According to r2SCAN meta-GGA, TaMoW$_2$ in P2/m, No. 10 has a density of states N(E) averaged over approximately E$_F$ ± 0.2 eV of 0.355 states/eV per atom, a mean Fermi velocity ⟨v$_F$⟩ of 7.687 10⁵ m/s, a polarization-averaged intraband plasma energy of 6.589 eV and a ρ$_{0λ}$ averaged over transport directions of 10.31 10⁻¹⁶ Ω m².
At the HSE06 hybrid DFT level, Zr2CuPdAl2 in C2/m shows a magnetic moment of 0.36 μ_B/atom.
According to HSE06 hybrid DFT, Cu$_5$Pb in R32, No. 155 has a density of states N(E) averaged over approximately E$_F$ ± 0.2 eV of 0.230 states/eV per atom.
At the optB88-vdW level, Mg2Ge in P-62m shows a density of states N(E) averaged over approximately E$_F$ ± 0.2 eV of 0.220 states/eV per atom.
According to HSE06 hybrid DFT, Mg2HfTiN4 in P2/m has an a of 5.352 Å, a b-axis length of 3.098 Å, a c-axis lattice parameter of 5.354 Å, a calculated density of 6.567 g/cm3, a mean nearest-neighbour distance of 2.145 Å and a cell angle beta (conventional cell) of 109.4 deg.
At the M05-2X level, Ba$_2$ScBiO$_6$ in R-3, No. 148 (+1% biaxial strain in the (0001) plane) shows a calculated VBM–CBM gap of 6.80 eV.
According to r2SCAN meta-GGA, Na$_2$AgAsS$_4$ in I-4, No. 82 has a hole effective mass (harmonic mean over directions) of 1.242 m₀.
According to HSE06+D3(BJ), Ga4Se3S in P63mc has a frequency of the lowest Γ-point optical mode (negative values denote imaginary frequencies) of 15.01 cm⁻¹.
At the DFT (PBEsol) level, Zr$_4$PdAg in Cmmm, No. 65 shows a formation enthalpy of -0.30 eV per atom.
At the sX-LDA level, LaZr3 in Pmm2 shows a calculated VBM–CBM gap of 0.00 eV.
According to r2SCAN meta-GGA, CaZn$_3$Se$_4$ in Pm, No. 6 has a calculated density of 4.486 g/cm3, a mean nearest-neighbour distance of 2.486 Å, an a of 6.756 Å, a b-axis length of 4.117 Å, a c-axis lattice parameter of 7.349 Å and a cell angle beta (conventional cell) of 90.52 deg.
According to vdW-DF3-opt1, Mg$_3$Zn$_2$STe$_4$ in Cm, No. 8 (on the lattice of Cd3Zn2STe4) has a calculated smallest valence-to-conduction band gap at the same k-point of 1.495 eV.